Computed values

hexagonal close-packed Re, point defect W$_{\mathrm{Re}}$, 1 of 36 replaced
functional: r2SCAN
D(E) averaged from about 0.4 eV below to about 0.4 eV above E$_F$: 0.797 states/eV per atom

A15 Nb$_3$Sn, point defect C$_{\mathrm{i}}^{0}$, supercell size: 32 atoms
functional: PBE
remark: doubtful
D(E) averaged from about 0.4 eV below to about 0.4 eV above E$_F$: 0.895 states/eV per atom

hexagonal Cd$_3$Sc (P6$_3$/mmc, #194), point defect Mn$_{\mathrm{Sc}}$, 1 of 6 replaced
functional: PBEsol
D(E) averaged from about 0.4 eV below to about 0.4 eV above E$_F$: 0.566 states/eV per atom
spin polarization near the Fermi level: -5.71 %
total magnetic moment per cell: 3.304 μB
maximum local spin moment: 3.699 μB

rhombohedral InPbTe$_2$ (R$\bar{3}$m, #166), point defect Cl$_{\mathrm{Te}}$, x_Cl = 12.5%
functional: MS2
D(E) averaged from about 0.4 eV below to about 0.4 eV above E$_F$: 0.421 states/eV per atom

tetragonal GeSb$_2$Zn (P$\bar{4}$m2, #115)
functional: PBE
D(E) averaged from about 0.4 eV below to about 0.4 eV above E$_F$: 0.409 states/eV per atom

trigonal Hf$_3$Se$_8$Sn (P$\bar{3}$m1, #164)
functional: r2SCAN
D(E) averaged from about 0.4 eV below to about 0.4 eV above E$_F$: 0.124 states/eV per atom

tetragonal AlCuTi$_2$ (P4/mmm, #123)
functional: PBEsol
D(E) averaged from about 0.4 eV below to about 0.4 eV above E$_F$: 1.068 states/eV per atom
maximum local spin moment: 0.000 μB

trigonal HfN$_3$Zr$_2$ (P$\bar{3}$m1, #164)
functional: r2SCAN
D(E) averaged from about 0.4 eV below to about 0.4 eV above E$_F$: 0.293 states/eV per atom

monoclinic Ge$_3$Pt$_2$SiZr$_2$ (Pm, #6)
functional: PBE
D(E) averaged from about 0.4 eV below to about 0.4 eV above E$_F$: 0.411 states/eV per atom
ΔE$_{mix}$ vs. Pmn21 ZrPtSi$_2$ and Pmn21 ZrPtGe$_2$: 12.73 meV atom⁻¹

hexagonal Nb$_2$P$_3$Ta (P$\bar{6}$m2, #187), point defect Hf$_{\mathrm{Nb}}$, 1 of 8 replaced
functional: PBE
D(E) averaged from about 0.4 eV below to about 0.4 eV above E$_F$: 0.338 states/eV per atom

monoclinic IrPtSi$_4$Ti$_2$ (Pm, #6), point defect Mg$_{\mathrm{Ti}}$ (site 2 of 2), 1 of 8 replaced
functional: r2SCAN
D(E) averaged from about 0.4 eV below to about 0.4 eV above E$_F$: 0.391 states/eV per atom

hexagonal Co$_6$Ge$_6$Ti (P6/mmm, #191)
functional: r2SCAN
D(E) averaged from about 0.4 eV below to about 0.4 eV above E$_F$: 0.666 states/eV per atom